solid Bi(C9H18NSe2)3 (C9H18NSe2 has SMILES CCCCN(CCCC)C(=[Se])[Se-]), type: molecular crystal, space group: P-1, Z (primitive): 4, model: ordered (actual crystal disordered)
functional: rev-vdW-DF2
mean Bi-Se bond length: 2.964 Å
shortest intermolecular H-H contact: 2.05 Å
shortest intermolecular C-H contact: 2.71 Å
shortest intermolecular Se-H contact: 2.87 Å
shortest intermolecular Bi-Se contact: 3.25 Å